[r2SCAN+rVV10] cubic LaAlO₃(110)/cubic ZrO₂(110) junction, coincidence cell 2: work of separation = 2.23 J/m², shortest distance across = 1.86 Å, interface dipole = 1.74 eV